First-principles data

manganese sulfide (MnS) [P6_3/mmc], [11-20] axis strained by -2.4%, remaining dimensions unchanged by PBE (remark: doubtful) → electronic DOS in a window of about ±0.2 eV centered on the Fermi energy 0.117 states/eV per atom
PtOTe [P3m1] by PBEsol (remark: doubtful) → electronic DOS in a window of about ±0.2 eV centered on the Fermi energy 0.102 states/eV per atom
face-centered cubic gold by LDA+SOC → electronic DOS in a window of about ±0.2 eV centered on the Fermi energy 0.299 states/eV per atom, mean Fermi velocity ⟨vF⟩ 12.86 10⁵ m/s
ZnIn [P-6m2], in the CdIn lattice by PBEsol+SOC → electronic DOS in a window of about ±0.2 eV centered on the Fermi energy 0.488 states/eV per atom, mean Fermi velocity ⟨vF⟩ 11.58 10⁵ m/s
VNbC2 [P-6m2], external pressure of 15 GPa by WC → electronic DOS in a window of about ±0.2 eV centered on the Fermi energy 0.810 states/eV per atom, mean Fermi velocity ⟨vF⟩ 2.930 10⁵ m/s, spin polarization P close to the Fermi level -0.39 %, maximum site-projected spin moment 0.352 Bohr magnetons
PtNi3Si4 [Pm] by r2SCAN → electronic DOS in a window of about ±0.2 eV centered on the Fermi energy 0.284 states/eV per atom
Cu3AsSe4 [I-42m], uniaxial strain ε = +0.75% along [001] by r2SCAN → electronic DOS in a window of about ±0.2 eV centered on the Fermi energy 0.286 states/eV per atom
HfTaWC [P-6m2] by LAK → electronic DOS in a window of about ±0.2 eV centered on the Fermi energy 0.717 states/eV per atom
TaWC2 [R-3m], uniaxial strain ε = +3.6% along [0001] by LAK → electronic DOS in a window of about ±0.2 eV centered on the Fermi energy 0.358 states/eV per atom, mean Fermi velocity ⟨vF⟩ 8.135 10⁵ m/s
MgB2Ge2 [Pnnm] by PBEsol (remark: doubtful) → electronic DOS in a window of about ±0.2 eV centered on the Fermi energy 0.143 states/eV per atom
Sn2PbSi5 [Pm], +3.6% biaxial strain in the (001) plane by PBEsol → electronic DOS in a window of about ±0.2 eV centered on the Fermi energy 0.053 states/eV per atom
Li2InSn [P6_3/mmc], external pressure of 2 GPa by PBE → electronic DOS in a window of about ±0.2 eV centered on the Fermi energy 0.499 states/eV per atom
Ta2Nb3C5 [P-6m2], in the Ta2Nb3N5 lattice by PBE → electronic DOS in a window of about ±0.2 eV centered on the Fermi energy 0.725 states/eV per atom
In3AlN2Sb2 [Cmm2], external pressure of 1 GPa by PBE → electronic DOS in a window of about ±0.2 eV centered on the Fermi energy 0.275 states/eV per atom
rock-salt aluminum phosphide by LDA → electronic DOS in a window of about ±0.2 eV centered on the Fermi energy 0.329 states/eV per atom, mean Fermi velocity ⟨vF⟩ 6.662 10⁵ m/s
ZrTi3N4 [R-3m], +1.6% equibiaxial strain in (0001) by PBEsol → electronic DOS in a window of about ±0.2 eV centered on the Fermi energy 0.403 states/eV per atom, energy relative to the unstrained structure 7.684 meV atom⁻¹, ⟨σ∥⟩ (tension positive) 7.800 GPa
Ba122 (BaFe2As2) [I4/mmm], external pressure of 20 GPa by SCAN → electronic DOS in a window of about ±0.2 eV centered on the Fermi energy 0.430 states/eV per atom
LaCu2 [P6/mmm], biaxially strained by -1.5% in the (11-20) plane, cell otherwise fixed by PBE+D3 → electronic DOS in a window of about ±0.2 eV centered on the Fermi energy 0.572 states/eV per atom, mean Fermi velocity ⟨vF⟩ 5.573 10⁵ m/s
GdAgGe [P-62m], -0.8% equibiaxial strain in (0001) by LDA → electronic DOS in a window of about ±0.2 eV centered on the Fermi energy 0.181 states/eV per atom, spin polarization P close to the Fermi level -16.90 %, maximum site-projected spin moment 6.934 Bohr magnetons
fluorite-type AuIn2, +0.5% equibiaxial strain in (001) by LDA → electronic DOS in a window of about ±0.2 eV centered on the Fermi energy 0.345 states/eV per atom, mean Fermi velocity ⟨vF⟩ 11.31 10⁵ m/s
SnCd3Se2Te2 [P4mm], uniaxial strain ε = -1.6% along [110] by rev-vdW-DF2 → electronic DOS in a window of about ±0.2 eV centered on the Fermi energy 0.269 states/eV per atom, energy relative to the unstrained structure 2.075 meV atom⁻¹, uniaxial stress (+ tensile, − compressive) -1.493 GPa
AlBSb2 [R3m], +2.25% equibiaxial strain in (0001) by SCAN (remark: doubtful: the average over energy may be far from the value at the Fermi level itself, and can even change the other way) → electronic DOS in a window of about ±0.2 eV centered on the Fermi energy 0.029 states/eV per atom
MoIrCoNi [Pmmm] by TPSS → electronic DOS in a window of about ±0.2 eV centered on the Fermi energy 1.096 states/eV per atom, mean Fermi velocity ⟨vF⟩ 2.378 10⁵ m/s
AgCrSeTe [R3m] by optB88-vdW → electronic DOS in a window of about ±0.2 eV centered on the Fermi energy 0.471 states/eV per atom, mean Fermi velocity ⟨vF⟩ 3.417 10⁵ m/s, spin polarization P close to the Fermi level 98.65 %, maximum site-projected spin moment 3.177 Bohr magnetons
orthorhombic platinum silicide [Pnma], -1% equibiaxial strain in (001) by PBE → electronic DOS in a window of about ±0.2 eV centered on the Fermi energy 0.250 states/eV per atom, energy relative to the unstrained structure 2.663 meV atom⁻¹, ⟨σ∥⟩ (tension positive) -2.675 GPa
GST124 (GeSb2Te4) [R-3m], -1% equibiaxial strain in (0001) by PBEsol (remark: doubtful) → electronic DOS in a window of about ±0.2 eV centered on the Fermi energy 0.333 states/eV per atom
SrCu2Sb2 [P4/nmm], +0.5% equibiaxial strain in (001) by r2SCAN → electronic DOS in a window of about ±0.2 eV centered on the Fermi energy 0.299 states/eV per atom, energy relative to the unstrained structure 0.296 meV atom⁻¹, ⟨σ∥⟩ (tension positive) 0.444 GPa
In2GaP2Bi [P3m1], -1% equibiaxial strain in (0001) by PBEsol → electronic DOS in a window of about ±0.2 eV centered on the Fermi energy 0.049 states/eV per atom, energy relative to the unstrained structure 2.163 meV atom⁻¹, ⟨σ∥⟩ (tension positive) -1.236 GPa
Ga2NP [P3m1], uniaxial strain ε = +1.2% along [0001] by PBEsol → electronic DOS in a window of about ±0.2 eV centered on the Fermi energy 0.093 states/eV per atom, energy relative to the unstrained structure 1.491 meV atom⁻¹, uniaxial stress (+ tensile, − compressive) 2.584 GPa
AgIn [P-6m2] by PBE → electronic DOS in a window of about ±0.2 eV centered on the Fermi energy 0.310 states/eV per atom, mean Fermi velocity ⟨vF⟩ 11.09 10⁵ m/s
omega-phase titanium, +1% equibiaxial strain in (10-10) by r2SCAN → electronic DOS in a window of about ±0.2 eV centered on the Fermi energy 0.808 states/eV per atom, energy relative to the unstrained structure 2.684 meV atom⁻¹, ⟨σ∥⟩ (tension positive) 2.415 GPa
TaMoNbWN4 [Pmm2], [100], [010] shear strain component = +3% by r2SCAN → electronic DOS in a window of about ±0.2 eV centered on the Fermi energy 0.382 states/eV per atom, energy relative to the unstrained structure 5.112 meV atom⁻¹, τ 5.222 GPa